Calculations on a surface O atom (bonded to Al, and to Ti of the adsorbate; 0.4 Å above the adsorbate-free surface's top heavy atom) beside intact adsorbed TiCl4 on am-Al<sub>2</sub>O<sub>3</sub> with a surface F concentration of 7.2 at./nm² (coverage 0.90 per nm²) with r2SCAN+rVV10 (remark: one small patch, and a learned potential made the glass; the surface is metastable, as it has a lower form; partly dissociated, with a bond stretched by over 18%; a bond of the surface opens) yield a bond length O-Al of 1.72 Å and a bond length O-Ti (to the adsorbate) of 1.73 Å.
With r2SCAN+rVV10, we obtain for an O atom (in AlCl3HHfO2; bonded to Al and Hf) of the adsorbed product of the step Al-O-H* + HfCl4 → Al-O-HfCl3* + HCl (earlier: AlMe3 monomer binds at O-H and loses Me as CH4, then H2O replaces the grafted group's Me with OH, releasing CH4 (twice)) on α-cristobalite SiO<sub>2</sub>(101) with 4.9 Q³ silanols/nm² (coverage 0.61 per nm²) (remark: the product may have lower forms) a bond length O-Al of 1.73 Å, a bond length O-Hf of 1.86 Å and a height above the adsorbate-free surface's top heavy atom of 1.6 Å.
With r2SCAN+rVV10, we obtain for a surface O atom (bonded to Al, and to Hf of the adsorbate; accepting an H bond from N; level with the adsorbate-free surface's top heavy atom) beside the adsorbed product of the step O-H* + Hf(NMe2)4 → O-Hf(NMe2)3* + HNMe2 on AlN(10-10) with one OH on each surface Al atom and one H on each surface N atom (coverage 1.08 per nm²) (remark: the surface is metastable, as it has a lower form; the product may have lower forms) a bond length O-Al of 1.71 Å, a bond length O-Hf (to the adsorbate) of 1.98 Å and a hydrogen-bond length from H to its acceptor (accepted from N) of 2.22 Å.